First-principles data

With DFT-r2SCAN, we obtain for Hf₄NiP in #97 a formation enthalpy of -0.7 eV atom⁻¹.

Calculations on K₃B₅O₈(OH)₂ in #43 with r2SCANh yield a formation enthalpy of -2.3 eV atom⁻¹.